We ran DFT (LDA) on tetragonal BaFe₂As₂ (-1.2% biaxial strain in the (001) plane) and found that its density of states within about 0.2 eV of the Fermi level is 0.733 states/eV per atom. We ran WC on AuCu3-type LaTl₃ and found that its density of states within about 0.2 eV of the Fermi level is 0.528 states/eV per atom and its mean Fermi velocity is 6.408 10⁵ m/s. We ran PW91 on Al4N3P [P3m1] and found that its density of states within about 0.2 eV of the Fermi level is 0.054 states/eV per atom. When InGaAsSb [#160] (+2% biaxial strain in the (0001) plane) is calculated with DFT-PBE, the density of states within about 0.2 eV of the Fermi level is 0.114 states/eV per atom, the energy relative to the unstrained cell is 6.281 meV/atom and the mean in-plane stress, positive in tension is 1.603 GPa. We ran DFT-PBEsol on anti-NiAs-type NbN (at 15 GPa) and found that its density of states within about 0.2 eV of the Fermi level is 0.190 states/eV per atom and its mean Fermi velocity is 5.059 10⁵ m/s. When Mg₂GeZnS₄ [#99] (+3% shear strain between [100] and [001]) is calculated with DFT (r2SCAN) (remark: doubtful: the cells may differ in a second way, such as a distortion that only some of them made, so their differences needn't come from the stated change), the density of states within about 0.2 eV of the Fermi level is 0.026 states/eV per atom and the energy relative to the unstrained cell is 0.471 meV/atom. We ran DFT-PBEsol on HfNiTi₂Si₄ [#123] and found that its density of states within about 0.2 eV of the Fermi level is 0.576 states/eV per atom. When HfTi3NbN5 [R3m] (-0.5% biaxial strain in the (0001) plane) is calculated with DFT (r2SCAN), the density of states within about 0.2 eV of the Fermi level is 0.389 states/eV per atom. When Ni2AgSn [Fm-3m] (-1.5% uniaxial strain along [111]) is calculated with MS2, the density of states within about 0.2 eV of the Fermi level is 0.523 states/eV per atom and the mean Fermi velocity is 6.675 10⁵ m/s. When CaY₂CrO₆ [#148] (at 4 GPa) is calculated with DFT-PBEsol, the density of states within about 0.2 eV of the Fermi level is 0.545 states/eV per atom, the spin polarisation near the Fermi level is 100 % and the largest spin moment on one atom is 1.841 μB. We ran WC on a 2D sheet of TaWTe₄ (+3% biaxial strain in its plane) and found that its density of states within about 0.2 eV of the Fermi level is 0.645 states/eV per atom. When face-centered cubic Ag is calculated with DFT-PBEsol, the density of states within about 0.2 eV of the Fermi level is 0.261 states/eV per atom, the mean Fermi velocity is 14.21 10⁵ m/s, the shear modulus (Hill average) is 36.07 GPa, the Young's modulus (Hill average) is 98.28 GPa, the Poisson's ratio (Hill average) is 0.362 and the longitudinal speed of sound in a polycrystal is 3.939 km/s. Measurements on Ag (Fm-3m) find a shear modulus of 30 GPa (bulk), a Young's modulus of 82.7 GPa (isotropic), a Poisson's ratio of 0.37 (fcc) and a longitudinal speed of sound of 3600 m/s (typical value). When La₂Ni₂GaAs [#44] (+1.5% biaxial strain in the (001) plane, other dimensions held) is calculated with DFT-PBEsol, the density of states within about 0.2 eV of the Fermi level is 0.644 states/eV per atom, the energy relative to the unstrained cell is 5.114 meV/atom and the mean in-plane stress, positive in tension is 2.783 GPa. When SrCoPO2 [P4/mmm] is calculated with revPBE, the density of states within about 0.2 eV of the Fermi level is 0.776 states/eV per atom, the spin polarisation near the Fermi level is -36.95 % and the largest spin moment on one atom is 1.027 μB. We ran DFT-PBEsol on PtCu₃ [#12] and found that its density of states within about 0.2 eV of the Fermi level is 0.362 states/eV per atom and its mean Fermi velocity is 6.746 10⁵ m/s. When TaWN₂ [#156] (-2% uniaxial strain along [0001]) is calculated with DFT-PBE, the density of states within about 0.2 eV of the Fermi level is 0.698 states/eV per atom, the mean Fermi velocity is 3.005 10⁵ m/s, the energy relative to the unstrained cell is 4.406 meV/atom and the uniaxial stress, positive in tension is -5.702 GPa. When PdRuSi₂ [#26] is calculated with PW91 (remark: doubtful), the density of states within about 0.2 eV of the Fermi level is 0.154 states/eV per atom. We ran WC on TiCrMo₂N₄ [#156] (at 2.5 GPa) and found that its density of states within about 0.2 eV of the Fermi level is 0.463 states/eV per atom. When Ti₃VB₄ [#6] is calculated with DFT-PBEsol, the density of states within about 0.2 eV of the Fermi level is 0.493 states/eV per atom. When AlB₃As₄ [#44] is calculated with TPSS (remark: doubtful), the density of states within about 0.2 eV of the Fermi level is 0.053 states/eV per atom. We ran LDA+SOC on ThY [Pm-3m] and found that its density of states within about 0.2 eV of the Fermi level is 1.643 states/eV per atom and its mean Fermi velocity is 3.236 10⁵ m/s. We ran DFT (LDA) on FeCrB₇C [#6] and found that its density of states within about 0.2 eV of the Fermi level is 0.382 states/eV per atom. We ran DFT-PBEsol on FeCo2Te4 [C2/m] (at 10 GPa) and found that its density of states within about 0.2 eV of the Fermi level is 0.683 states/eV per atom, its spin polarisation near the Fermi level is -0.74 % and its largest spin moment on one atom is 0.578 μB. When PdNiGe₂ [#26] is calculated with DFT (r2SCAN), the density of states within about 0.2 eV of the Fermi level is 0.293 states/eV per atom.